* InAl2NP2 (space group P3m1), at 4 GPa: PBE0 calculated band gap 1.7 eV
* TiMoReS6 (space group Cm): r2SCAN+D3(BJ) calculated band gap 0.0 eV
* NiAl2S4 (space group C2/m), on the lattice of NiGa2S4: r2SCAN+rVV10 calculated band gap 1.2 eV
* KYF4 (space group P4/mmm): CAM-B3LYP calculated band gap 11.8 eV
* La2InCu (space group Fm-3m): DFT (LDA) calculated band gap 0.0 eV
* MgZn3Se3Te (space group Cm): DD-PBE0 calculated band gap 2.1 eV
* BaPt3Ga2 (space group P6/mmm): HSEsol calculated band gap 0.0 eV
* AgAlS2 (space group P3m1), +0.5% biaxial strain in the (10-10) plane: hybrid DFT (HSE06) calculated band gap 2.8 eV; vs experiment: unstrained AgAlS2 (chalcopyrite, I-42d): band gap 3.13 eV